Simulation summary

| Compound | Symmetry | Functional | Magnetic moment per atom [μB/atom] |
|---|---|---|---|
| Ba2InTaO6 | Fm-3m | DFT-PBE | 0.00 |